Calculated properties

orthorhombic Al3PAs2 (space group Imm2, no. 44) (external pressure of 4 GPa) was studied in DFT-PBEsol, where its lowest zone-center optical phonon frequency (negative if imaginary) equals 84.99 cm⁻¹, its directionally averaged lattice thermal conductivity κL at 300 K equals 41.76 W m-1 K-1 and its isotropic average of the lattice thermal conductivity tensor at 300 K in the absence of isotopic disorder equals 41.76 W m-1 K-1.
RbVCl3 (space group P63/mmc) was studied in DFT-r2SCAN (remark: not the ground state), where its lowest zone-center optical phonon frequency (negative if imaginary) equals 26.21 cm⁻¹.
Within PET-OMAD-S (machine-learned potential), monoclinic Zr2HgI2Br2 (space group C2/m, no. 12) is found to have a lowest zone-center optical phonon frequency (negative if imaginary) of 10.09 cm⁻¹.
trigonal HgZn3S2Se2 (space group P3m1, no. 156) was studied in DFT-PBEsol, where its lowest zone-center optical phonon frequency (negative if imaginary) equals 27.89 cm⁻¹.
Within PBEsol+SOC, cubic WO3 (space group Pm-3m, no. 221) ((111) plane strained biaxially by +3.6%) is found to have a lowest zone-center optical phonon frequency (negative if imaginary) of -355.6 cm⁻¹.
tetragonal MgSc2ZrN4 (space group I-42m, no. 121) was studied in MACE-MPA-0 (machine-learned potential), where its lowest zone-center optical phonon frequency (negative if imaginary) equals 192.5 cm⁻¹.
CaMg3La2 (space group P4/mmm) was studied in MACE-MPA-0 (machine-learned potential), where its lowest zone-center optical phonon frequency (negative if imaginary) equals 61.95 cm⁻¹.
orthorhombic TiNiGe (space group Pnma, no. 62) (+2% axial strain in the [010] direction) was studied in DFT-r2SCAN, where its lowest zone-center optical phonon frequency (negative if imaginary) equals 104.8 cm⁻¹.
hexagonal BaPdO3 (space group P6322, no. 182) was studied in DFT-r2SCAN, where its lowest zone-center optical phonon frequency (negative if imaginary) equals -60.44 cm⁻¹, its relative permittivity εr (electronic contribution, averaged over directions) equals 4.873, its direction-averaged n(0) equals 2.208 and its birefringence (ne − no) equals 0.640.
Within CHGNet 0.3.0 (machine-learned potential), orthorhombic Sr2Bi2O7 (space group Imma, no. 74) (-0.8% axial strain in the [001] direction) is found to have a lowest zone-center optical phonon frequency (negative if imaginary) of -85.30 cm⁻¹.
monoclinic BaSiP2O8 (space group C2/m, no. 12) (uniaxial [010] strain of -3%, laterally clamped) was studied in DFT-PBEsol, where its lowest zone-center optical phonon frequency (negative if imaginary) equals 76.15 cm⁻¹, its relative permittivity εr (electronic contribution, averaged over directions) equals 2.923 and its direction-averaged n(0) equals 1.710.
Within N12, orthorhombic CuAu (space group Pmma, no. 51) is found to have a lowest zone-center optical phonon frequency (negative if imaginary) of 42.05 cm⁻¹.
Within PBEsol+D3, tetragonal Li2Mg2SbBi (space group P4mm, no. 99) is found to have a lowest zone-center optical phonon frequency (negative if imaginary) of 64.38 cm⁻¹.
rhombohedral Mg2GeZn2O5 (space group R3m, no. 160) was studied in DFT-r2SCAN, where its lowest zone-center optical phonon frequency (negative if imaginary) equals -69.30 cm⁻¹.
Pb2CdS2Se (space group P-3m1) (at 3 GPa) was studied in DFT-PBEsol, where its lowest zone-center optical phonon frequency (negative if imaginary) equals 55.97 cm⁻¹, its directionally averaged lattice thermal conductivity κL at 300 K equals 1.556 W m-1 K-1, its 300 K lattice thermal conductivity (LTC) transverse to the c axis equals 1.430 W m-1 K-1, its phonon thermal conductivity along the c-axis at 300 K equals 1.808 W m-1 K-1 and its isotropic average of the lattice thermal conductivity tensor at 300 K in the absence of isotopic disorder equals 1.559 W m-1 K-1.
Within DFT-r2SCAN, monoclinic CdZn3Se2Te2 (space group Cm, no. 8) is found to have a lowest zone-center optical phonon frequency (negative if imaginary) of 38.75 cm⁻¹.